First-principles data

With PET-OMat-S (machine-learned potential), we obtain for Cs2K3CuBi2 (R3m) a S-wave velocity of the polycrystalline material of 1.113 km/s and a Debye temperature from elastic wave velocities of 106.3 K.

With r2SCAN+rVV10, we obtain for a sheet of BeTlSbCl6 (P3) (1 layer) an avg. NN distance r_NN of 2.243 Å, a vertical distance between the top and bottom atoms of 4.554 Å and a unit-cell edge length a of 6.666 Å.

With r²SCAN, we obtain for Fe₁₁CoB₄ (Pm) a V/N of 9.9 A^3/atom.

Calculations on a neutral missing phosphorus atom (site 6 of 6) in ordered In₀.₈₇₅Al₀.₁₂₅P₀.₇₅As₀.₂₅ (R3m) (48 atoms per supercell, pure elements as reference) with r2SCAN+rVV10 (remark: doubtful: it includes the strain energy of another functional's geometry) yield an E_form of 2.81 eV.

Calculations on CoCu3Ni (Cm) with r²SCAN yield a S-wave velocity of the polycrystalline material of 2.596 km/s and a Debye temperature from elastic wave velocities of 387.6 K.

With r²SCAN, we obtain for Bi substituting for Te in Cd2Zn2Se3Te (C2) (1 in 4) (remark: doubtful) a total spin magnetic moment of the cell of 0.333 Bohr magnetons and a maximum site-projected spin moment of 0.090 Bohr magnetons.

Calculations on LaPdSb2 (P4/nmm) with optB88-vdW yield a near-Fermi-level density of states (DOS, window half-width ≈ 0.2 eV) of 0.639 states/eV per atom.

Calculations on W substituting for Sc (next to 3 As, 2 S and 1 Sb) in Sc6SbAs3S2 (P-1) (1 in 18) with BEEF-vdW (remark: doubtful: it includes the strain energy of another functional's geometry) yield a ΔE_sub of 4.45 eV.